According to rev-vdW-DF2, the reaction Mo(C6H6)* → Mo* + C6H6* on Mo(110) precovered with 4.5 CN per nm² (1.12 nm² cell) (remark: this method missed its lab check on clean surfaces' barriers; the layer rearranges into a higher form than its reference, and a lower one may exist; the clean surface was searched harder than the layer; only an estimate, as no saddle converged; it binds differently on the clean surface) has a ΔE_TS relative to the clean surface (gas-phase reference for both) of 1.82 eV.

According to r2SCAN+rVV10//rev-vdW-DF2, the reaction Ru(EtCp)2* → Ru(EtCp)* + (EtCp)* on Ru(0001) precovered with 10.1 H per nm² (slab cell with a surface area of 1.59 nm²) (remark: the same calculation in rev-vdW-DF2 missed its lab check on clean surfaces' barriers; the search may have missed a lower arrangement of the layer; the clean surface's value is doubtful; DFT didn't follow the whole path) has a ΔE_TS relative to the clean surface (gas-phase reference for both) of 0.08 eV.

At the r2SCAN+rVV10//rev-vdW-DF2 level, O₂_ads → 2 O_ads on Rh(111) (preadsorbed Cp, 1.9 nm⁻²) (slab cell with a surface area of 1.57 nm²) (remark: the same calculation in rev-vdW-DF2 missed its lab check on clean surfaces' barriers; the slab's lower magnetic state isn't used; the clean surface's value is doubtful; the clean surface's cell may differ in width) shows a ΔE_TS relative to the clean surface (gas-phase reference for both) of -0.25 eV.